DFT results

| crystal | space group | system | lab value | functional | remark | work function Φ [eV] |
|---|---|---|---|---|---|---|
| WC-type niobium nitride(11-20) slab | P-6m2 | 8.8 Å film | NbN (phase not stated): work function 3.92 eV | DFT-PBEsol | - | 4.14 |
| L12 Au3Ni(111) slab | Pm-3m | 11.5 Å film | - | DFT-PBE | - | 5.18 |
| ThCoGa4(110) slab | Cmcm | 11.9 Å film | - | DFT-r2SCAN | - | 3.69 |
| ordered W0.5Mo0.5Si2(110) slab | C2/m | 6.0 Å film | - | DFT-PBE | - | 4.93 |
| CoAuSi2 | Pmn21 | (010) surface, 11.0 Å film | - | BLYP | - | 4.49 |
| FeNiB2(010) slab | Pmn21 | 15.3 Å film | - | DFT-PBE | doubtful | 4.31 |
| WC-type chromium monocarbide(11-20) slab | - | 4.0 Å film | - | DFT-PBEsol | doubtful | 4.41 |
| NiFe | - | (110) film, about 9 Å thick ({100} on the underlying cubic axes) | - | DFT (LDA) | - | 4.50 |
| ordered CoGe0.5Si0.5(100) slab | P21 | 13.6 Å film | - | DFT-PBE | - | 4.52 |
| titanium diarsenide(010) slab | Pnnm | 3.3 Å film | - | DFT-PBEsol | - | 4.32 |
| MnCoPtNi(110) slab | Pmm2 | 4.3 Å film | - | DFT-PBE | - | 4.79 |
| platinum digermanide(110) slab | Pnnm | 12.7 Å film | - | DFT-PBEsol | - | 4.37 |